DFT results

(55-1)/(117)[1-10] asymmetric tilt CSL boundary (Σ = 3) in B1-phase TiC by DFT (PBEsol) (remark: not checked against measurements) -> specific grain boundary energy 1.987 J m⁻²
the asymmetric 56° grain boundary (-1 1 -10)/(1 0 1) in C11b MoSi2 by r2SCAN meta-GGA (remark: not checked against measurements) -> interfacial energy of the grain boundary 2.44 J m⁻²
asymmetric 48.6° grain boundary (2 -5 0)/(-14 -1 8) (Σ87) in CsCl-type RuAl by RPBE (remark: not checked against measurements) -> interfacial energy of the grain boundary 1.66 J m⁻²
the Σ59 (553)[1-10] symmetric tilt grain boundary in fcc Cu by r2SCAN meta-GGA (remark: this method missed its lab check) -> interfacial energy of the grain boundary 0.872 J m⁻², ΔV/A 0.25 angstrom
the Σ57 (445)[1-10] symmetric tilt grain boundary in fcc Rh by DFT (PBEsol) (remark: the same calculation in r2SCAN missed its lab check) -> specific grain boundary energy 1.220 J m⁻²
asymmetrical tilt boundary (-1 7 -6)/(-2 3 -1) in face-centered cubic iridium, tilt axis [111], misorientation 33.3° by r2SCAN meta-GGA (remark: not checked against measurements) -> interfacial energy of the grain boundary 1.92 J m⁻²
Σ9 (110) twist grain boundary in bcc W by RPBE (remark: the same calculation in r2SCAN missed its lab check) -> specific grain boundary energy 1.415 J m⁻²
asymmetric 52.2° grain boundary (5 -11 3)/(-5 -9 7) (Σ31) in fluorite CoSi2 by RPBE (remark: not checked against measurements; may depend on the cell's size) -> interfacial energy of the grain boundary 1.07 J m⁻²
(413) twin interface in C11b-type WSi2 by RPBE (remark: not checked against measurements) -> specific grain boundary energy 2.024 J m⁻²
Σ19 [-111](532) symmetric tilt boundary in CsCl-type IrAl by RPBE (remark: not checked against measurements; may depend on the cell's size) -> specific grain boundary energy 1.046 J m⁻²
TiO2 (rutile) (102)[010] STGB by HSE06 hybrid DFT (remark: not checked against measurements; may depend on the cell's size) -> specific grain boundary energy 0.909 J m⁻²
the Σ13 (510)[001] symmetric tilt grain boundary in bcc Mo by DFT (PBEsol) (remark: the same calculation in r2SCAN missed its lab check) -> specific grain boundary energy 1.903 J m⁻²